Computed values

When a Zn atom (bonded to 4 O; 3.28 Å from the defect) at interstitial H (charge -1; as a hydroxyl; nearest metals Ga at 2.4 Å, In at 2.5 Å, In at 2.8 Å, In at 3.2 Å and Zn at 3.3 Å) in amorphous InGaZnO4 (cooled at 3 K/ps) is calculated with HSE06 on r²SCAN geometries (remark: such values missed their lab check; a learned potential made the glass; it may ionize in a larger cell; metals trap two of the electrons, and in HSE06 such forms are almost never as stable as charge +1; includes a lasting rearrangement of the glass), the quadrupole coupling C_Q of ⁶⁷Zn is -28.0 MHz.